Calculated properties

We ran r2SCAN meta-GGA on Sn2SrCaO6 (P4/mmm, tetragonal) and found that its calculated band gap is 2.4 eV.
When TiSiO4 (C2/m, monoclinic) (ε_[010] = +1.5%, uniaxial) is calculated with PET-MAD-S 1.6+D3(BJ) (machine-learned potential), the volume is 10 Å³ per atom.
We ran DFT (PBEsol) on Cd2Zn2S3Se (P3m1) and found that its formation energy is -0.7 eV per atom.
When Sn2GeSe6 (P-31m) (at 4.5 GPa) is calculated with PBE+D3(BJ), the volume is 22 Å³ per atom.